Simulation summary

Pt6GaGe (I-42m) by HISS+SOC => calculated band-gap energy 0.00 eV